Computed values

Ag2BeGeO4 (I-4) by derived from AMSET without the carriers' screening of phonons (r2SCAN's bands fitted to HSE06's, with spin-orbit coupling), and from the phonons' Boltzmann equation (r2SCAN) -> ZT_max (p-type, T = 900 K, κ$_{ph}$ scaled from 300 K) 0.29
MoB$_{2}$S$_{4}$ (P-3m1) by HSE06 -> computed direct gap E$_{g}$^dir 2.43 eV
CsCuO$_{2}$ (I4$_{1}$/amd) by r2SCAN+U -> ΔH$_{f}$ -1.11 eV/atom
Ta$_{5}$Nb$_{3}$O$_{12}$ (P321) by HSE06 -> computed energy gap 0.66 eV
Hf$_{2}$Au$_{3}$ (I4/mmm), (001) face by r2SCAN+rVV10 -> electron work function 5.06 eV
TlCu$_{3}$S$_{2}$ (P-3m1), temperature: 900, bands: hse06, carriers: holes, doping: 19 by phonons at Γ and the response to a field (r2SCAN) -> ε$_{static}$ as supplied to AMSET 14.8, ħω_po 9 meV
Li6MgU2O7N2 (C2/m) by r2SCAN -> highest Γ-point phonon frequency without LO–TO splitting 711 cm-1, fraction of the total IR intensity in the strongest line 41 %, integrated molar absorption coefficient of the strongest IR line 8527 km/mol per formula unit, ΣI_IR/V (all modes) 113.38 km/mol per Å³, position of the strongest IR band 511 cm-1
HgZn$_{2}$BeSe$_{4}$ (I-42m), carriers: electrons by PBEsol, with HSE06's band energies -> acoustic-mode share of the resistance to electron transport, to the nearest 5 percent 0.00 %, n-type density-of-states effective mass from HSE06 bands 0.15 m₀
Ba$_{2}$MgIrO$_{6}$ (Fm-3m) by r2SCAN -> ΔH$_{f}$ -2.31 eV/atom
Fe$_{2}$Ni (Cmcm) by r2SCAN -> shear modulus 66 GPa, Young modulus 177 GPa
NaLi$_{2}$P (Fm-3m) by r2SCAN+rVV10 -> computed energy gap 1.93 eV
Y2Rh3Cu (R-3m) by MS2 -> density 8.93 g/cm³, N(E$_{F}$) 0.79 per eV per atom
In$_{4}$GaP$_{5}$ (I-4m2) by ensemble Monte Carlo (on r2SCAN's valleys corrected by HSE06) -> drop in electron drift velocity from its peak to its value at twice the peak field 35 %, peak drift velocity v$_{p}$ of electrons 2.33 10⁷ cm/s, field strength at which the electron drift velocity rises to 90% of its maximum 8.8 kV/cm, Monte Carlo electron mobility along the field 4400 cm2/V·s, electric field at peak electron drift velocity 12 kV/cm, mean electron energy ⟨E⟩ (F = 100 kV/cm) 0.696 eV
Ac3BiFe4O12 (R3) by r2SCAN+U -> average volume per atom 12.6 Å3/atom
RuAl$_{3}$ (Pm-3m) by r2SCAN -> shear modulus 75 GPa, Young modulus 194 GPa
DyCuO$_{3}$ (Pnma), gap: HSE06, wavelength: 589, thickness: 30 by an independent-particle absorption spectrum (r2SCAN+U+rVV10, shifted to HSE06's gap) (remark: 4f levels left out) -> computed offset of the absorption edge above E$_{g}$ 0.22 eV, refractive index at 589 nm 3.48, birefringence (λ = 589 nm) 0.335
Li3SnGe2 (Cmmm) by rev-vdW-DF2 -> computed energy gap 0.00 eV
Ba2NbO4 (P4/mmm), spin-orbit: if heavy by phonons alone in r2SCAN, at 300 K -> resistivity due to phonon scattering at 300 K, calculated with the r2SCAN functional and any correction for spin-orbit interaction 24.70 μΩ-cm, r2SCAN electron mean free path at 300 K, including any spin-orbit correction 12.5 nm
CaNb4O8 (Cm), (101) surface by r2SCAN -> surface energy γ 0.87 J/m2
FeCo$_{2}$Ni$_{3}$Pt$_{3}$ (Imm2) by r2SCAN -> shear modulus 86 GPa, Young modulus 229 GPa
Gd$_{2}$O$_{2}$Te (I4/mmm), temperature: 300 by r2SCAN (remark: without scattering by spins) -> κ$_{L}$ along the highest-κ direction at 300 K (r2SCAN, BTE) 6.42 W m⁻¹ K⁻¹, Tr(κ$_{L}$)/3 of the isotopically pure material at 300 K (BTE, r2SCAN functional) 4.98 W m⁻¹ K⁻¹, r2SCAN phonon thermal conductivity in the a direction at 300 K from Boltzmann transport theory 6.42 W m⁻¹ K⁻¹, lattice thermal conductivity along the b axis at 300 K (BTE, r2SCAN) 6.42 W m⁻¹ K⁻¹, lattice contribution to the c-axis thermal conductivity at 300 K from Boltzmann transport theory at the r2SCAN level 1.97 W m⁻¹ K⁻¹
HgBe3F6 (R3m), gap: G0W0 by the Bethe-Salpeter equation (on r2SCAN's bands, from G0W0's gap) -> computed energy of the lowest optically active exciton (with E$_{g}$ from G0W0) 4.92 eV
rucklidgeite (PbBi$_{2}$Te$_{4}$) (R-3m) by r2SCAN -> optical dielectric constant 24.63
TlNbSe$_{3}$ (P2$_{1}$2$_{1}$2$_{1}$), (102) face by r2SCAN+rVV10 -> surface energy γ 0.30 J/m2
CaCeN$_{2}$ (R-3m) by r2SCAN -> computed direct gap E$_{g}$^dir 1.79 eV
Ti$_{2}$TaRe$_{3}$ (Cmmm) by r2SCAN -> average volume per atom 15.4 Å3/atom
trechmannite (AgAsS$_{2}$), temperature: 300 by HSE06 -> c-axis κ$_{l}$ at T = 300 K obtained by solving the BTE at the HSE06 level 0.45 W m⁻¹ K⁻¹
KMgAlP$_{2}$ (P2/m) by HSE06 -> ΔH$_{f}$ -0.76 eV/atom
PdAlSi (F-43m) by r2SCAN -> intermediate-to-maximum principal plasma frequency ratio 1, flat-surface absorptance averaged over the solar spectrum 33 %, visible light transmittance of a film 10 nm thick 67 %, negative of the ratio of the real to the imaginary part of the permittivity at 800 nm 5.59, 800 nm reflectivity 92 %, polarization contrast in reflectance at 800 nm 0 points
ThPtAu (P-6m2) by r2SCAN+rVV10 -> density 15.75 g/cm³, decomposition energy (negative if stable) 143 meV per atom, E$_{coh}$ per atom 6.33 eV/atom, N(E$_{F}$) 0.84 per eV per atom
Zn$_{15}$Al$_{4}$O$_{20}$ (I-4) by r2SCAN -> K$_{0}$ 134 GPa
Au2Zn3 (Fdd2), (051) surface by r2SCAN+rVV10 -> surface energy γ 1.11 J/m2